DFT results

rev-vdW-DF2 run on LaNi2SbAs (Cmcm) finished: theoretical electronic band gap = 0.0 eV
DFT (LDA) run on LiZnAs (P4/nmm) finished: theoretical electronic band gap = 0.6 eV; vs observed: LiZnAs (F-43m): band gap 1.51 eV